We ran DFT-PBEsol on a sheet of NbMoS3Se (+1% biaxial strain in its plane) (remark: doubtful) and found that its work function φ is 6.0 eV. When Pb2HfTiO6 (Fm-3m) is calculated with rSCAN (remark: doubtful: it includes the strain energy of another functional's geometry), the formation energy from the elements is -2.6 eV per atom. When rhombohedral Ti3NbC4 (R-3m, no. 166) (biaxial ε∥ = -2%, (0001) plane) is calculated with MACE-MPA-0 (machine-learned potential), the E_strain is 15.42 meV atom⁻¹ and the avg. in-plane stress (+ = tension) is -12.18 GPa. When hexagonal CuRb5Se3 (P-62m, no. 189) (biaxial ε∥ = +3%, (11-20) plane) is calculated with DFT-PBE, the calculated lowest direct bandgap is 0.321 eV. We ran DFT (LDA) on Mn2P2O7 (P21/c) (remark: not the ground state) and found that its cell length a is 4.504 Å, its b lattice parameter is 10.11 Å, its cell parameter along the c axis is 5.296 Å, its mass density is 3.937 g/cm³, its avg. NN distance rNN is 1.629 Å and its β angle of the conventional unit cell is 97.09 °. In experiments on Mn2P2O7 (C2/m), the density is 3.71 g/cm³. When orthorhombic Al2ScInSb4 (Pmm2, no. 25) is calculated with PET-OMAD-S (machine-learned potential) (remark: without LO-TO splitting), the ω_max(Γ) is 304 cm^-1. We ran MACE-MPA-0 (machine-learned potential) on monoclinic TaHfGe2Si2 (C2, no. 5) and found that its B0 is 172 GPa. When rhombohedral ZnCdLi2P2 (R3m, no. 160) is calculated with HSE06@PBE, the calculated band gap is 1.8 eV.